- amorphous SiO2 functionalized with Si-CH3 at 4.1 groups per nm², etch step (*O)3Si(CH3) + HF(g) → (*O)2SiF(CH3) + *OH (HF breaking the Si-O back bond), at the Si that starts bonded to O at 1.61, O at 1.64, O at 1.66 and C at 1.84 Å, whose 1.66 Å bond breaks, 1.45 nm² cell: r²SCAN+rVV10 (remark: may include the release of crowding strain; one patch of a glass that a learned potential made; one site of one small amorphous model; charges from the smooth valence density) sum of the Bader charges of the atoms from the gas phase (products adsorbed) -0.17 e